DFT results

| Compound | Theory | Remark | Inverse interface capacitance 1/C$_{i}$ (ions relaxed) [m²/F] | ΔEOT (relaxed ions) [Å] |
|---|---|---|---|---|
| pyrochlore lanthanum zirconate (110) on an α-Al (110) substrate | r2SCAN+rVV10 | an idealized interface; this method failed its lab check | 0.7 | 0.2 |
| cubic zirconia (111) (distorted by relaxation) on a hexagonal ruthenium (0001) substrate | r2SCAN+rVV10 | it rests on a soft mode; an idealized interface; this method failed its lab check | -0.4 | -0.1 |
| orthorhombic strontium zirconate (010) on a cubic ruthenium aluminide (100) substrate | r2SCAN+rVV10 | it rests on a soft mode; an idealized interface; this method failed its lab check | -0.2 | -0.1 |
| tetragonal lanthanum oxyfluoride (001) on a cubic iron (100) substrate | r2SCAN+rVV10 | an idealized interface; this method failed its lab check | 0.2 | 0.1 |
| orthorhombic Si$_{2}$CN$_{4}$ (100) on a cubic nickel monoaluminide (110) substrate | r2SCAN+rVV10 | an idealized interface; this method failed its lab check | -2.1 | -0.7 |
| trigonal silicon nitride (10$\bar{1}$0) on a cubic FeCo (110) substrate | r2SCAN+rVV10 | an idealized interface; this method failed its lab check | -0.8 | -0.3 |
| tetragonal lanthanum oxyfluoride (001) on a cubic niobium nitride (100) substrate | r2SCAN+rVV10 | an idealized interface; this method failed its lab check | -0.5 | -0.2 |
| I-42d SiO2(001), distorted by relaxation, on Fm-3m TaN(100) | r2SCAN+rVV10 | an idealized interface; this method failed its lab check | 1.7 | 0.6 |
| epitaxial strontium titanate on a germanium (100) substrate, with 4 added O atoms | r2SCAN+rVV10 | it rests on a soft mode; an idealized interface; not checked against measurements | 9.2 | 3.2 |
| orthorhombic strontium hafnate (101) on a hexagonal ruthenium (10$\bar{1}$0) substrate | r2SCAN+rVV10 | an idealized interface; this method failed its lab check | 0.6 | 0.2 |
| rhombohedral lanthanum aluminate (11$\bar{2}$0) (distorted by relaxation) on a cubic titanium nitride (100) substrate | r2SCAN+rVV10 | an idealized interface; this method failed its lab check | -1.2 | -0.4 |
| R-3c Ga2O3(0001) on Im-3m Mo(111) | r2SCAN+rVV10 | an idealized interface; this method failed its lab check | 0.1 | 0.0 |
| R-3m YOF(0001) on Fm-3m ZrN(100) | r2SCAN+rVV10 | an idealized interface; this method failed its lab check | 0.0 | 0.0 |
| hexagonal aluminum nitride (11$\bar{2}$0) on a fcc platinum (111) substrate | r2SCAN+rVV10 | an idealized interface; this method failed its lab check | -0.3 | -0.1 |
| Fm-3m BaF2(111) on Fm-3m TaN(100) | r2SCAN+rVV10 | an idealized interface; this method failed its lab check | -3.7 | -1.3 |
| Ia-3 Y2O3(110) on Im-3m W(110) | r2SCAN+rVV10 | an idealized interface; this method failed its lab check | -0.1 | 0.0 |
| tetragonal zirconia (101) on a cubic nickel monoaluminide (111) substrate | r2SCAN+rVV10 | it rests on a soft mode; an idealized interface; this method failed its lab check | -0.3 | -0.1 |